* RuB (space group I41md): r2SCAN meta-GGA average volume of ruthenium atoms by Bader partitioning 13.2 Å^3, average volume of boron atoms by Bader partitioning 7.1 Å^3